Task: estimate the PBEsol result for chromium hopping between interstitial positions in β-trisilicon tetranitride (path: the lowest for long-range travel along one line, charge +2) (remark: the supercell may bias an open shell's anisotropy; not checked against measurements).
Answer: strain derivative of the migration barrier for biaxial strain in the (001) plane (tensile positive) -36 meV/%, lowest (signed) strain coefficient of the migration energy among orientations, under uniaxial tension along [100] -41 meV/% and upper limit over orientations of the slope of hopping barrier versus tensile strain, uniaxial loading along [100] 29 meV/%

Task: estimate the optB88-vdW//rev-vdW-DF2 result for the reaction MoO2Cl2* → MoOCl2* + O* on Si-terminated tetragonal MoSi2(112) precovered with 16.9 Si per nm² (1.24 nm² cell) (remark: the same calculation in rev-vdW-DF2 missed its lab check on clean surfaces' barriers; the layer has a lower arrangement that the search missed; the saddle has no imaginary mode on a rigid slab; the surface itself rearranges; counts from the reactant's rearranged layer; the top may be too high, as its layer is in a higher form than the reactant's; the saddle is mainly another motion than the bond's breaking; further bonds break past the saddle).
Answer: ETS relative to the gas-phase reactant -2.23 eV

Task: estimate the rev-vdW-DF2 result for atomic hydrogen occupying a subsurface interstice of cobalt/silicon-terminated CoSi(100) (1.3 H nm⁻², minimum-energy site for 2.15 Å ≤ depth ≤ 4.3 Å) (remark: this method missed its lab check on pure metals).
Answer: energy relative to the adsorbed state H* 1.00 eV

Task: estimate the HSE06 ΔSCF result for an O atom (bonded to 2 Ga at 1.79 to 2.01 Å and 1 Zn at 1.95 Å; 3.5 Å from the defect's centre; 1.5 Å into the amorphous In3GaZn2O8 from the interface) at an O vacancy (charge +2; 0.1 Å into the amorphous In3GaZn2O8 from the interface) in a stack of amorphous Al2O3 on amorphous In3GaZn2O8 (remark: atoms' shifts narrowly missed their lab check; one small model of the interface; includes a wider rearrangement of the stack; atoms move off their sites).
Answer: O 1s core-level shift with respect to the mean binding energy in the interior of a-In3GaZn2O8 without the defect 0.61 eV

Task: estimate the rev-vdW-DF2 result for the reaction Ni(iPr-amd)2* → Ni(CH3CH(CH2)NC(CH3)NCH(CH3)CH3)(iPr-amd)* + H* on Al/Ni-terminated NiAl(110) precovered with 0.6 iPr-amd per nm² (1.64 nm² cell, iPr-amd: N,N'-diisopropylacetamidinate) (remark: this method missed its lab check on clean surfaces' barriers).
Answer: ETS relative to the gas-phase reactant -0.66 eV

Q: What does optB88-vdW//rev-vdW-DF2 give for the reaction Mo((CH3)3CN)2(N(CH3)2)2* → Mo((CH3)3CN)2(N(CH3)2)* + N(CH3)2* on Mo/N-terminated β-Mo2N(001) (remark: this method puts whole depositions too far uphill; the program warned about an electronic state)?
A: The reaction energy with each species adsorbed separately is -0.10 eV.

Task: estimate the a collision-limit estimate on r²SCAN-D4//PBE0-D3(BJ) result for the gas-phase reaction RuBr3 → RuBr2 + Br (remark: not checked against measurements; spin-orbit coupling is treated only roughly).
Answer: common logarithm of an upper bound on the high-pressure-limit rate constant in s⁻¹ at 200 °C -10.6, common logarithm of an upper bound on the high-pressure-limit rate constant in s⁻¹ at 300 °C -6.1 and common logarithm of an upper bound on the high-pressure-limit rate constant in s⁻¹ at 400 °C -2.9

Q: What does HSE06 on r²SCAN geometries give for a Zn atom (bonded to 5 O; 3.04 Å from the defect) at interstitial H (charge -1; as a hydroxyl; nearest metals Zn at 2.3 Å, Zn at 2.5 Å, In at 2.6 Å, In at 2.6 Å and Ga at 3.0 Å) in amorphous InGaZnO4 quenched at 3 K/ps (remark: such values missed their lab check; a learned potential made the glass; it may ionize in a larger cell; metals trap two of the electrons, and in HSE06 such forms are almost never as stable as charge +1)?
A: The ⁶⁷Zn quadrupole coupling C_Q (eQV_zz/h) is -15.8 MHz.

Task: estimate the rev-vdW-DF2 result for CH3Cl adsorbed on the Si-terminated HfSi(210) surface (b < c < a) (remark: this method missed its lab check).
Answer: Ead (negative = bound) -0.79 eV and formation energy taking CH4(g), HCl(g) and H2(g) as reference states 0.05 eV

Task: estimate the ωB97M-V//ωB97X-D3(BJ) result for the gas-phase dissociation Mo(tBu)Cl5⁺ (rearranged) → MoCl5 + tBu⁺ (remark: not checked against measurements).
Answer: dissociation energy at 0 K 0.57 eV

Task: estimate the HSE06 (partly with r²SCAN force constants) + T-matrix and Boltzmann transport result for a H_C center in 3C-carborundum (net charge +3 per defect, number density 1 x 10^20/cm^3, scattering by free charge carriers excluded) (remark: the same calculation in r2SCAN missed its lab check on dopants that give free carriers; the defect's scattering is probably a little low; from a small supercell, whose images affect the defect strongly; rough, as an atom is too loosely held to be harmonic).
Answer: lattice thermal conductivity at 300 K with defect scattering from force-constant changes only 199 W/(m K)

Q: What does scalar-relativistic LDA give for the antimony–iridium neutral-atom pair in isolation (lowest electronic state found, head-on collision, vs. center-of-mass energy) (remark: not checked against measurements)?
A: The r_min at 1000 eV is 0.755 Å and the r_min at 3000 eV is 0.557 Å.